Crystal & Symmetry & System & Method & Remark & Result \\
\hline
the reaction CHCCHCHC* → CHCHC* + CHC* on Ir(100) & - & - & RPBE//rev-vdW-DF2 & not checked against measurements & reaction energy (each species adsorbed separately) 0.32 eV \\
Ni$_{3}$Sn$_{4}$ & C2/m, no. 12 & (101) surface orientation, [010] transport direction, no grain boundaries, purely diffuse surface scattering & r2SCAN + a Boltzmann size-effect model & not checked against measurements; its bulk resistivity comes from a calculation that missed its lab check & square-wire resistivity at 295 K (5 nm wide) 27.5 μΩ cm; square-wire resistivity at 295 K (10 nm wide) 18.2 μΩ cm; square-wire resistivity at 295 K (20 nm wide) 13.5 μΩ cm \\
α-cristobalite SiO$_{2}$(101) surface with 4.9 single silanol groups/nm² & - & reaction O-SiH2(NEt2)* + H2O2 → O-SiH2(OOH)* + HNEt2 (co-reactant's ligand exchange; following O-H* + SiH2(NEt2)2 → O-SiH2(NEt2)* + HNEt2; the grafted Si is bonded to one O of the surface), 1.63 nm² supercell & r2SCAN+rVV10 & this method missed its lab check on barriers; other bonds change too & activation barrier (from the adsorbed state) 0.31 eV; transition-state energy (relative to the separated reactants) -0.33 eV; reverse barrier (from the adsorbed products) 0.80 eV; overall barrier (largest rise from any state to a later one, desorption included) 0.82 eV \\
the reaction W(cyclo[CCHCHCHCHCH])* → W* + cyclo[CCHCHCHCHCH]* on Si-terminated tetragonal WSi2(112) precovered with 14.5 Si per nm² & - & 1.24 nm² cell & r2SCAN+rVV10//rev-vdW-DF2 & the same calculation in rev-vdW-DF2 missed its lab check on clean surfaces' barriers; the search may have missed a lower arrangement of the layer; the clean surface's value is doubtful & energy of the transition state less that on the clean surface, both relative to the gas -0.27 eV \\
V_O near an interface of Hf$_{0.5}$Zr$_{0.5}$O$_{2}$/SiO$_{2}$/Si(001) & - & 0.6 Å into the amorphous SiO2 from interface 2, the first interface of SiO2 with Hf0.5Zr0.5O2, at a site bonded to 2 Si & TASK & one site in one model; one charge is only metastable; not converged with the cell's size; the same calculation in HSE06 missed its lab check & transition level above valence band of Si (+2/0) -0.29 eV \\
amorphous In-Zn-O with In:Zn = 5:1 & - & In atom (bonded to 5 O; 2.69 Å from the defect) at interstitial H (charge +1; as a hydroxyl; nearest metals Zn at 2.3 Å, Zn at 2.3 Å, In at 2.5 Å, In at 2.6 Å and In at 2.7 Å) & LAK on r2SCAN geometries & such values missed their lab check, which had only other elements; a learned potential made the glass & quadrupole coupling C_Q of ¹¹⁵In -159 MHz \\
tantalum interstitial in amorphous Ni$_{60}$Nb$_{40}$ & - & inserted into the largest voids, then relaxed, average over sites & PBEsol on r2SCAN geometries & the same calculation in r2SCAN missed its lab check; a learned potential made the glass; single hops understate the barrier to diffusion & barrier of the easiest single hop 1.65 eV \\
interstitial oxygen near the interfaces of SiO$_{2}$ with the two polar faces of 4H-SiC (model 3) & - & 0.7 Å into the amorphous SiO2 from interface 1, the Si face, (0001), of 4H-SiC against SiO2, bonded to 1 C + 1 Si at charge +2, bonded to 2 Si at charge -2 & DFT (r2SCAN) & one site in one model; shallow levels aren't counted & stable charge with the Fermi level at the VBM of 4H-SiC 2 e; stable charge with the Fermi level at the CBM of 4H-SiC 0.00 e \\
near-interface Ga dangling bond (three N neighbours) with an extra Br, Si$_{3}$N$_{4}$ on polar-face GaN & - & 0.6 Å inside GaN from interface 1, Si$_{3}$N$_{4}$/GaN on the (0001) Ga face & DFT (r2SCAN) & one site in one model; the defect moves or rebonds away from this site; the site was built around H, so may be tight; a lower structure may be missing; the passivant also bonds to other atoms; not checked against measurements & binding energy (positive if bound) relative to a free Br atom (Fermi level at the CBM of GaN) 1.42 eV \\
adsorbate-free InAs(110) & - & etch step *AsH + HF(g) → F (on 1 In) + *AsH-H (HF splitting its H-F bond; once the site has reacted with 1 HF), 1.57 nm² surface cell & rev-vdW-DF2//r2SCAN+rVV10 & not checked against measurements & adsorption energy before reaction (negative if bound) -1.05 eV \\
protolytic cleavage of a ligand from RhCl3 by CH3C(O)OH yielding Rh(CH3C(O)O)Cl2 and HCl in the gas phase & - & - & PW6B95-D3(BJ)//ωB97X-D3(BJ) & the same calculation in ωB97M-V missed its lab check on activation energies; a ground state's spin is unsure & activation enthalpy at 298 K (from separated reactants, triplet path) -23.0 kJ/mol \\
vacant O site near the interface of orthorhombic-phase HfO$_{2}$(100) on amorphous Al$_{2}$O$_{3}$ & - & depth 2.8 Å in o-HfO$_{2}$ (from interface 2), 4-fold Hf-coordinated site & DFT (r2SCAN) & one site in one model; the same calculation in HSE06 missed its lab check & transition level above valence band of orthorhombic HfO2 (0/-1) 4.48 eV; transition level above valence band of orthorhombic HfO2 (-1/-2) 4.79 eV \\
amorphous In-Ga-O with In:Ga = 2:1 & - & Ga atom (with a share of the trapped electrons; neighbours O at 1.80, 1.85 and 1.86 Å; nearest metal In at 2.63 Å; 3.66 Å from the defect) at interstitial H (charge -1; as a hydroxyl; nearest metals In at 2.6 Å, In at 2.6 Å, In at 2.6 Å, Ga at 2.8 Å and In at 2.9 Å) & r2SCAN ΔSCF & not checked against measurements; a learned potential made the glass; it may ionize in a larger cell; metals trap two of the electrons, and in HSE06 such forms are almost never as stable as charge +1; without the cell's charged background, about 0.2 eV higher per unit of positive charge & core-level Ga 2p binding-energy shift (relative to its element's mean in the defect-free film) -0.56 eV \\
bare, distorted (100) surface of cubic TaN & - & surface Ta atom (bonded to 5 N, and to N of the adsorbate; 0.6 Å below the adsorbate-free surface's top heavy atom) beside intact adsorbed NMe3, adsorbate coverage of 0.65 per nm² & RPBE ΔSCF on r2SCAN+rVV10 geometries & its lab check passed, but had no case like this; the thin slab distorts; the surface is metastable, as it has a lower form; the slab is probably too thin, so it may be 0.4 eV off; its calibration, in a metal, may not carry over & core-level Ta 4f7/2 binding energy (from the Fermi level, calibrated to one measured line) 23.79 eV \\
Cr-doped m-HfO$_{2}$ (P21/c), 12.5 cat% Cr, with 3.12% compensating O vacancies & - & unstressed, disorder represented by a single Hf$_{28}$Cr$_{4}$O$_{62}$ quasirandom cell & DFT-PBEsol & not checked against measurements & energy relative to the polar Pca21 phase -63.4 meV per formula unit \\
Ge(100)-(2×1)-H phase with all dimers doubly occupied as H–Ge–Ge–H & - & band of the antisymmetric Si-C stretch of CH3 bonded to Si (mixed with the rock of CH3 bonded to Si; 2 modes per cell) at the reacting site after the step Ge-H* + SiMe3(NMe2) → Ge-SiMe3* + HNMe2, cell area 1.3 nm² & r2SCAN+rVV10 & the product may have lower forms & mean length of the stretching bonds 1.871 Å; Cartesian force constant between the bond's two atoms (along the bond) 14.3 eV/Å²; share of the named motion in the band 50 % \\